Q: What does PET-MAD-S 1.6 (machine-learned potential) give for Mo2Al3 intermetallic [P4/m] (remark: without LO-TO splitting)?
A: The highest Γ-point phonon frequency is 421 1/cm.

Task: estimate the LDA result for AuGaTe2 [I-42d] (+3.6% uniaxial strain along [110]).
Answer: lowest Γ-point phonon frequency excluding acoustic modes (imaginary reported as negative) 18.45 1/cm

Q: What does TASK give for CaMgPH [R-3m] (+1% (11-20) biaxial strain)?
A: The calculated lowest direct band-gap energy E_dir is 3.334 eV.

Task: estimate the rev-vdW-DF2 result for MoN2 [Fd-3m].
Answer: V/N 26 A^3/atom